Calculated properties

When CsCl-type ruthenium monosilicide (Pm$\bar{3}$m) is calculated with RPBE + Boltzmann transport (remark: the same calculation in r2SCAN missed its lab check), the phonon-limited electrical resistivity at 295 K is 4.77 micro-ohm cm, the phonon-limited electrical resistivity at 373 K is 6.27 micro-ohm cm and the phonon-limited electrical resistivity at 673 K is 11.9 micro-ohm cm. When Ni3Sb (Pmmn) (with the a axis shorter than b) is calculated with RPBE + Boltzmann transport (remark: the same calculation in r2SCAN missed its lab check), the phonon-limited electrical resistivity along a at 295 K is 10.8 micro-ohm cm, the b-axis phonon-limited resistivity at 295 K is 19.9 micro-ohm cm, the phonon-limited electrical resistivity along c at 295 K is 14.6 micro-ohm cm and the direction-averaged phonon-limited resistivity at 295 K is 14.2 micro-ohm cm. When hexagonal PbPt is calculated with PBEsol + Boltzmann transport with electron-phonon scattering (remark: the same calculation in r2SCAN missed its lab check), the phonon-limited electrical resistivity along a at 295 K is 13.1 micro-ohm cm, the phonon-limited electrical resistivity along c at 295 K is 27.6 micro-ohm cm, the phonon-limited electrical resistivity at 295 K from the direction-averaged conductivity is 15.8 micro-ohm cm and the electron mean free path λ at 295 K, from the ρλ product and the phonon-limited resistivity is 6.18 nm. We ran RPBE + Boltzmann transport with electron-phonon scattering on nickel monosilicide (NiSi) (Pmmn) (lattice constants ordered as a < b < c) (remark: the same calculation in r2SCAN missed its lab check) and found that its phonon-limited electrical resistivity along a at 295 K is 12.8 micro-ohm cm, its b-axis phonon-limited resistivity at 295 K is 12.3 micro-ohm cm, its phonon-limited electrical resistivity along c at 295 K is 7.67 micro-ohm cm, its phonon-limited electrical resistivity at 295 K from the direction-averaged conductivity is 10.3 micro-ohm cm and its electron mean free path λ at 295 K, from the ρλ product and the phonon-limited resistivity is 12.4 nm. We ran r2SCAN + Boltzmann transport with electron-phonon scattering on B27-titanium monoboride (cell edges ordered b < c < a) (remark: this method missed its lab check) and found that its phonon-limited electrical resistivity along a at 295 K is 24.5 micro-ohm cm, its b-axis phonon-limited resistivity at 295 K is 9.72 micro-ohm cm, its phonon-limited electrical resistivity along c at 295 K is 21.3 micro-ohm cm, its phonon-limited electrical resistivity at 295 K from the direction-averaged conductivity is 15.7 micro-ohm cm and its electron mean free path λ at 295 K, from the ρλ product and the phonon-limited resistivity is 6.97 nm. We ran r2SCAN + Boltzmann transport on Pd$_{2}$LuSi$_{2}$ (I4/mmm) (remark: this method missed its lab check) and found that its phonon-limited electrical resistivity along a at 295 K is 22.3 micro-ohm cm, its phonon-limited electrical resistivity along c at 295 K is 9.33 micro-ohm cm and its direction-averaged phonon-limited resistivity at 295 K is 15.2 micro-ohm cm. When Li2RhGa (F-43m) is calculated with r2SCAN + Boltzmann transport with electron-phonon scattering (remark: this method missed its lab check), the phonon-limited electrical resistivity at 295 K is 8.15 micro-ohm cm and the electron mean free path λ at 295 K, from the ρλ product and the phonon-limited resistivity is 11.7 nm. We ran r2SCAN + Boltzmann transport with electron-phonon scattering on rock-salt scandium monobismuthide (remark: this method missed its lab check; without dispersion, so weakly bound layers or chains may lie too far apart) and found that its phonon-limited electrical resistivity at 295 K is 19.6 micro-ohm cm and its electron mean free path λ at 295 K, from the ρλ product and the phonon-limited resistivity is 27.3 nm. When AlTa$_{2}$C MAX phase is calculated with r2SCAN + Boltzmann transport with electron-phonon scattering (remark: this method missed its lab check), the phonon-limited electrical resistivity along a at 295 K is 9.72 micro-ohm cm, the phonon-limited electrical resistivity along c at 295 K is 51.7 micro-ohm cm, the phonon-limited electrical resistivity at 295 K from the direction-averaged conductivity is 13.3 micro-ohm cm and the electron mean free path λ at 295 K, from the ρλ product and the phonon-limited resistivity is 10.0 nm. When fluorite-type In$_{2}$Pt is calculated with r2SCAN + Boltzmann transport (remark: this method missed its lab check), the phonon-limited electrical resistivity at 295 K is 5.66 micro-ohm cm, the phonon-limited electrical resistivity at 373 K is 7.21 micro-ohm cm and the phonon-limited electrical resistivity at 673 K is 13.1 micro-ohm cm. We ran PBEsol + Boltzmann transport on L10 GaTi (P4/mmm) (remark: the same calculation in r2SCAN missed its lab check) and found that its phonon-limited electrical resistivity along a at 295 K is 12.2 micro-ohm cm, its phonon-limited electrical resistivity along c at 295 K is 27.6 micro-ohm cm and its direction-averaged phonon-limited resistivity at 295 K is 15.0 micro-ohm cm. We ran RPBE + Boltzmann transport with electron-phonon scattering on half-Heusler BiNiMg (F$\bar{4}$3m) (remark: the same calculation in r2SCAN missed its lab check) and found that its phonon-limited electrical resistivity at 295 K is 11.4 micro-ohm cm and its electron mean free path λ at 295 K, from the ρλ product and the phonon-limited resistivity is 10.9 nm.